Calculated properties

[GGA-PBEsol] BaPbCl₄ (P4/mmm): electron band mass = 0.43 m0
[SCAN0] RbFeSe2 (C2/c): net magnetic moment μ = 0.00 μ_B/atom
[r2SCAN meta-GGA] ordered Ta₁.₅Nb₀.₅WAg (Pmm2), at 12 gigapascals: D(E) averaged from about 0.2 eV below to about 0.2 eV above EF = 0.769 states/eV per atom
[optB86b-vdW] ZrSHCl (R3m) (remark: doubtful: it includes the strain energy of another functional's geometry): enthalpy of formation = -1.51 eV per atom